{"formula": "P63/mmc MnSb(10-10) on I41md NbAs(001)", "xc": "r2SCAN+rVV10", "remark": "the work of separation and contact potential missed their lab checks", "ideal work of separation (W_sep) [J m⁻²]": 0.67, "work function difference (MnSb minus NbAs) [eV]": 0.23}